## HfTi3O8 (P-1), hole transport
HSE06 + spin-orbit coupling results
maximum PF/τ at 300 K: 16 ×10¹⁰ W/(m K² s)
maximum PF/τ at 600 K: 32 ×10¹⁰ W/(m K² s)
maximum PF/τ at 900 K: 41 ×10¹⁰ W/(m K² s)

## La2Pd2O5 (P42/m), at 600 K
r2SCAN results
κ_ph: 4.1 W/(m K)
κ_lat without phonon-isotope scattering: 4.2 W/(m K)
phonon thermal conductivity for a grain size of 100 nm: 3.0 W/(m K)
phonon thermal diffusivity: 1.5 mm²/s
constant-volume heat capacity: 2.79 MJ/(m³ K)
heat-capacity-weighted anharmonic linewidth (% of frequency): 2.4

## KNaGdNbO5 (P4/nmm)
r2SCAN results
average phonon frequency of the K atoms: 109 cm^-1
average phonon frequency of the Na atoms: 242 cm^-1
average phonon frequency of the Gd atoms: 122 cm^-1
average phonon frequency of the Nb atoms: 277 cm^-1
average phonon frequency of the O atoms: 408 cm^-1

## emplectite (BiCuS2), CB electrons
r2SCAN + spin-orbit coupling results
remark: The undoped crystal's own electrons and holes change the coefficient by 10 μV/K or more up to 10¹⁸ per cm³ at 600 K and up to 10²⁰ at 900 K, and the second set's often at heavier doping and lower temperature too. Those values hang on the gap, and on giving electrons and holes the same relaxation time. r2SCAN usually makes a gap too narrow. HSE06 gives these bands a gap of 1.07 eV
maximum PF/τ at 300 K: 22 ×10¹⁰ W/(m K² s)
maximum PF/τ at 600 K: 48 ×10¹⁰ W/(m K² s)
maximum PF/τ at 900 K: 65 ×10¹⁰ W/(m K² s)

## Zn2PtO4 (P4322), CB electrons
HSE06 + spin-orbit coupling results
Seebeck coefficient (1e+18 cm⁻³ doping, 300 K): -564 μV K⁻¹
Seebeck coefficient (1e+19 cm⁻³ doping, 300 K): -367 μV K⁻¹
Seebeck coefficient (1e+20 cm⁻³ doping, 300 K): -181 μV K⁻¹
Seebeck coefficient (1e+21 cm⁻³ doping, 300 K): -49 μV K⁻¹

## HgCd2Te3 (Cc)
r2SCAN+rVV10 and r2SCAN results
remark: signs depend on the cell's orientation
e31: 0.05 C/m²
e32: 0.05 C/m²
e33: -0.11 C/m²
e35: 0.00 C/m²

## Ba4CaTe5 (R-3m)
r2SCAN+rVV10 results
average phonon frequency of the Ba atoms: 84 cm^-1
average phonon frequency of the Ca atoms: 139 cm^-1
average phonon frequency of the Te atoms: 84 cm^-1

## LaAsTe (Pnma)
r2SCAN + spin-orbit coupling results
remark: The undoped crystal's own electrons and holes change the coefficient by 10 μV/K or more up to 10¹⁸ per cm³ at 300 K, up to 10¹⁹ at 600 K and up to 10²⁰ at 900 K, and the second set's often at heavier doping and lower temperature too. Those values hang on the gap, and on giving electrons and holes the same relaxation time. r2SCAN usually makes a gap too narrow. HSE06 gives these bands a gap of 0.39 eV
intrinsic electrical conductivity in the c direction divided by the relaxation time at 300 K: 0.025 ×10¹⁸ per Ω m s
intrinsic electrical conductivity in the c direction divided by the relaxation time at 600 K: 0.45 ×10¹⁸ per Ω m s
intrinsic electrical conductivity in the c direction divided by the relaxation time at 900 K: 1.4 ×10¹⁸ per Ω m s

## CaSc2Se4 (P2/m), CB electrons
r2SCAN + spin-orbit coupling results
remark: The undoped crystal's own electrons and holes change the coefficient by 10 μV/K or more up to 10¹⁸ per cm³ at 900 K, and the second set's often at heavier doping and lower temperature too. Those values hang on the gap, and on giving electrons and holes the same relaxation time. r2SCAN usually makes a gap too narrow. HSE06 gives these bands a gap of 1.42 eV
maximum power factor per unit relaxation time (PF/τ) for Seebeck magnitudes ≥ 100 μV/K at 300 K: 7.3 ×10¹⁰ W/(m K² s)

## Cs2Te2 (Pbam), CB electrons
r2SCAN + spin-orbit coupling results
remark: The undoped crystal's own electrons and holes change the coefficient by 10 μV/K or more up to 10¹⁸ per cm³ at 900 K, and the second set's often at heavier doping and lower temperature too. Those values hang on the gap, and on giving electrons and holes the same relaxation time. r2SCAN usually makes a gap too narrow. HSE06 gives these bands a gap of 1.74 eV
Seebeck coefficient (1e+18 cm⁻³ doping, 600 K): -694 μV K⁻¹
Seebeck coefficient (1e+19 cm⁻³ doping, 600 K): -496 μV K⁻¹
Seebeck coefficient (1e+20 cm⁻³ doping, 600 K): -301 μV K⁻¹
Seebeck coefficient (1e+21 cm⁻³ doping, 600 K): -123 μV K⁻¹

## manganese metasilicate clinopyroxene
r2SCAN+U results
thermal expansion coefficient along the a axis at 300 K: 3.3 ×10⁻⁶ K⁻¹
b-axis CTE at 300 K: 11.1 ×10⁻⁶ K⁻¹
α_c(300 K): 9.4 ×10⁻⁶ K⁻¹

## zinc carbonate (Pnma), at 600 K
r2SCAN results
κ_lat (a axis): 1.8 W/(m K)
κ_L along b: 1.9 W/(m K)
phonon thermal conductivity parallel to c: 1.9 W/(m K)

## Cu7Ag (P4/mmm)
r2SCAN results
pressure shift rate of the highest-frequency vibrational mode: 3.7 cm-1/GPa
Grüneisen parameter of the highest-frequency mode: 2.38
minimum of −∂ln ω_i/∂ln V over modes with ω_i ≥ 50 cm-1: 1.92
elastic bulk modulus: 152 GPa

## Sr2AgAuO4 (C2/m), hole transport
r2SCAN + spin-orbit coupling results
maximum PF/τ at 300 K: 30 ×10¹⁰ W/(m K² s)
maximum PF/τ at 600 K: 57 ×10¹⁰ W/(m K² s)
maximum PF/τ at 900 K: 71 ×10¹⁰ W/(m K² s)

## Zn2InGaO5 (P63/mmc), at 600 K
r2SCAN results
κ_ph: 10 W/(m K)
κ_lat without phonon-isotope scattering: 10 W/(m K)
phonon thermal conductivity for a grain size of 100 nm: 6.4 W/(m K)
phonon thermal diffusivity: 3.1 mm²/s
constant-volume heat capacity: 3.30 MJ/(m³ K)
heat-capacity-weighted anharmonic linewidth (% of frequency): 3.0

## KZnSb (P63/mmc)
r2SCAN+rVV10 results
mean on-site interatomic force constant (IFC) for K: 27 N/m
mean on-site interatomic force constant (IFC) for Zn: 87 N/m
mean on-site interatomic force constant (IFC) for Sb: 109 N/m

## alpha-germanium telluride (R3m)
r2SCAN+rVV10 results
average linear thermal expansion coefficient at 300 K: 14.1 ×10⁻⁶ K⁻¹
mean CLTE, 300 K to 1000 K: 14.2 ×10⁻⁶ K⁻¹
full-QHA average linear expansion coefficient α at 300 K: 15.5 ×10⁻⁶ K⁻¹
thermodynamic Gruneisen parameter (300 K): 0.96
thermal pressure coefficient at 300 K: 1.4 MPa/K
volumetric expansion from zero-point vibrations relative to the static lattice: 0.23 % of volume
measured: linear thermal expansion coefficient 23 10⁻⁶/K (298 K)

## KLaTe2 (R-3m)
r2SCAN and r2SCAN+rVV10 results
frequency of the highest polar LO mode: 165 cm^-1

## Na3WO4Cl (P4/nmm)
r2SCAN results
E_above_hull: 3 meV/atom
cohesive energy of the solid: 4.93 eV per atom
crystal density: 3.95 g/cc
E_form (SOC): -2.277 eV per atom

## Cs2LiNd(BO3)2 (Pbcm)
r2SCAN results
mean on-site interatomic force constant (IFC) for Cs: 52 N/m
mean on-site interatomic force constant (IFC) for Li: 85 N/m
mean on-site interatomic force constant (IFC) for Nd: 212 N/m
mean on-site interatomic force constant (IFC) for B: 624 N/m
mean on-site interatomic force constant (IFC) for O: 289 N/m

## Cu2CdSiSe3S (Cm)
r2SCAN results
remark: signs depend on the cell's orientation
linear electro-optic coefficient r53: 0.16 pm/V
linear electro-optic coefficient r11: 0.15 pm/V
linear electro-optic coefficient r62: 0.02 pm/V
linear electro-optic coefficient r21: 0.00 pm/V

## SrHf(AsO4)2 (C2/m), holes
r2SCAN + spin-orbit coupling results
maximum PF/τ at 300 K: 14 ×10¹⁰ W/(m K² s)
maximum PF/τ at 600 K: 21 ×10¹⁰ W/(m K² s)
maximum PF/τ at 900 K: 24 ×10¹⁰ W/(m K² s)

## ZnIn2GeN4 (I-42m)
r2SCAN results
frequency of the highest polar LO mode: 715 cm^-1

## β-ruthenium tetraphosphide (P-1), at 300 K
r2SCAN results
frequency at 50% cumulative lattice thermal conductivity: 97 cm^-1
frequency at 90% cumulative lattice thermal conductivity: 181 cm^-1